Computed values

| compound | symmetry | method | result |
|---|---|---|---|
| At1 Br2 Tl3 | No. 71 | r2SCAN+rVV10 | effective hole mass parallel to b 0.18 m_0; mh* along a 0.85 m_0; c-axis hole effective mass 0.87 m_0 |
| Cr1 O4 Ta1 | No. 12 | r2SCAN+U | effective hole mass parallel to b 0.67 m_0; mh* along a 2.6 m_0 |
| C12H12Dy2N2O16 | No. 2 | r2SCAN+rVV10 | m*h (19° off [1−10]) 5.0 m_0; mh* (25° from a) 6.4 m_0; effective mass of holes at 10° to the ab-plane normal 19 m_0 |
| C10H6F3LiN6 | P-1 | r2SCAN+rVV10 | mh* along a 5.9 m_0 |
| Br6 Np1 Sr1 | No. 148 | r2SCAN+rVV10 | hole effective mass in the ab plane 7.6 m_0; c-axis hole effective mass 3.0 m_0 |
| C8H9BrO2 | No. 62 | r2SCAN+rVV10 | c-axis hole effective mass 1.8 m_0; mh* along a 2.7 m_0; effective hole mass parallel to b 7.9 m_0 |
| C12H9ClN2O4 | No. 2 | r2SCAN+rVV10 | mh* (15° from a) 0.82 m_0; m*h (17° off [11−1]) 2.3 m_0; m*h (14° off [1−1−1]) 8.4 m_0 |
| LaFeN3 | C2/m | DFT-r2SCAN | effective mass of holes at 2° to the ab-plane normal 0.59 m_0; mh* (2° from a) 6.0 m_0; effective hole mass parallel to b 19 m_0 |
| Au1 Lu1 S2 | No. 194 | r2SCAN+rVV10 | hole effective mass in the ab plane 0.65 m_0; c-axis hole effective mass 0.40 m_0 |
| K2TlScF6 | R-3 | DFT-r2SCAN | hole effective mass in the ab plane 2.3 m_0; c-axis hole effective mass 2.6 m_0 |
| CrH2P3O10·2H2O | P2/c | r2SCAN+U+rVV10 | c-axis hole effective mass 3.0 m_0; effective hole mass parallel to b 6.0 m_0 |
| Al1 H4 | No. 162 | r2SCAN+rVV10 | hole effective mass in the ab plane 2.6 m_0; c-axis hole effective mass 6.9 m_0 |